Calculated properties

Compound, Symmetry, Method, Remark, Pugh's ratio B/G, Compressional wave velocity [km/s], Shear wave velocity [km/s], Debye velocity [km/s], Debye temperature [K], "κph,min [W m⁻¹ K⁻¹]"
ordered CuTe0.25Se0.25S0.5, #82, r²SCAN, "metallic, and in good metals electrons carry most of the heat", 5.94, 4.21, 1.56, 1.77, 195, 0.56
Sr2Ni5B4, #12, r²SCAN, "metallic, and in good metals electrons carry most of the heat", 1.91, 5.93, 3.29, 3.67, 468, 1.3
SrRhIrGe2, #129, r²SCAN, "metallic, and in good metals electrons carry most of the heat", 3.15, 4.42, 2.09, 2.35, 263, 0.68
Ti6BiSb, #38, r²SCAN, "metallic, and in good metals electrons carry most of the heat", 2.22, 5.00, 2.65, 2.96, 335, 0.83
K3Cu3As2, #166, r²SCAN, -, 2.12, 3.39, 1.83, 2.04, 209, 0.47
ordered Ba0.5Ca0.5F, #166, r²SCAN, "metallic, and in good metals electrons carry most of the heat", 2.16, 4.39, 2.35, 2.62, 263, 0.57
Ag2SbBS4, #31, r²SCAN, -, 3.13, 4.21, 1.99, 2.24, 244, 0.61
Sr8Ru3N8, #12, r²SCAN, -, 1.94, 4.77, 2.63, 2.94, 325, 0.77
Nb5Ga3B, #193, r²SCAN, "metallic, and in good metals electrons carry most of the heat", 1.45, 6.61, 3.96, 4.38, 522, 1.3
Y3Mg3IrPt2, P-62m, r²SCAN, "metallic, and in good metals electrons carry most of the heat", 2.96, 4.08, 1.97, 2.21, 238, 0.58
GeSbF5, #1, r²SCAN+rVV10, -, 1.87, 2.57, 1.44, 1.60, 190, 0.48
ZnSeO4·H2O, #15, r²SCAN, -, 2.24, 4.71, 2.49, 2.79, 376, 1.1